DFT results

formula; symmetry; method; remark; Ga5Al3N3As5–Ga5Al3N3Sb5 mixing energy (P3m1 endmembers as reference) [meV/atom]
trigonal Ga5Al3N3SbAs4; No. 156; LDA; doubtful: the cell and its end members may not have kept one structure; 13.77